Simulation summary

r2SCAN meta-GGA predicts that V_O with added H near the a-SiO2/a-InGaZnO4 interface (model 2) (3.2 Å into the amorphous InGaZnO4 from interface 1) (remark: one site in one model; one charge is only metastable; the glass itself may hold the carrier; the passivant doesn't stay bonded at the defect; includes a wider rearrangement of the stack; an unsure charge correction; the same calculation in HSE06 missed its lab check) has a +3/+1 trap level above the valence band edge of amorphous InGaZnO4 of 1.77 eV.